Calculated properties

DFT (PBEsol) predicts that wurtzite GaP (P63mc) has a compression modulus of 85 GPa. As measured, GaP (zincblende, F-43m) has a bulk modulus of 87.4 GPa (EXAFS).
MACE-MPA-0 (machine-learned potential) gives ruthenium cobalt nickel silicide (RuCo2NiSi8) (R3m, no. 160) a compression modulus of 172 GPa.
WC gives ordered InP0.5As0.5 (P3m1, no. 156) a compression modulus of 62 GPa.
PET-OMAD-S (machine-learned potential) gives barium magnesium telluride (BaMgTe4) (P2_1/c, no. 14) a compression modulus of 31 GPa.